DFT results

We ran DFT-PBEsol on Rb2CdZnSb2 in P-6m2 and found that its volume per atom is 34.8 A^3/atom.